Computed values

the Zr0.9Ti0.1O2/Ge7Sn heterojunction was studied in r2SCAN with hybrid band edges (remark: a learned potential made the glass; this method failed its lab check), where its electron barrier equals 2.50 eV and its hole barrier equals 3.007 eV.
Measurements on Cu on GaSb find a Schottky barrier for electrons of 0.47 eV (300 K, n-type, highest reported value). Within r2SCAN with HSE06 band edges, GaSb(110) with a Cu overlayer (remark: this method failed a lab check: a barrier's change between two contacts on one III–V crystal; this method failed a lab check: a barrier's change between two nitrides or other such compounds on Si or Ge) is found to have an electron barrier of 0.35 eV and a hole barrier of 0.19 eV.
Experimentally, Bi on ZnS has a Schottky barrier for electrons of 1.14 eV (300 K, n-type, highest reported value). Within r2SCAN with HSE06 band edges, ZnS(110) with a Bi overlayer (remark: this method failed a lab check: a barrier's change between two contacts on one III–V crystal; this method failed a lab check: a barrier's change between two nitrides or other such compounds on Si or Ge) is found to have an electron barrier of 1.31 eV and a hole barrier of 2.05 eV.
Within r2SCAN with HSE06 band edges, Si(110) with a Co2Si overlayer, with interfacial Al (remark: this method failed its lab check) is found to have an electron barrier of 0.57 eV and a hole barrier of 0.55 eV.